Simulation summary

calcium metavanadate (CaV2O6) (C2/m, #12), Nd_Ca defect by r²SCAN with HSE06 band edges (remark: 4f levels left out) => trap level Et − Ev (+/0) 3.44 eV, donor ionization energy (+/0) 1.07 eV
ZnGa2SiAs4 (I-42m, #121), V_Si defect by HSE06 hybrid DFT (remark: further charges may be stable) => trap level Et − Ev (2+/0) 0.48 eV, trap depth Ec − Et (2+/0) 1.20 eV, trap level Et − Ev (0/3-) 1.23 eV, trap depth Ec − Et (0/3-) 0.45 eV, trap level Et − Ev (3-/4-) 1.64 eV, trap depth Ec − Et (3-/4-) 0.04 eV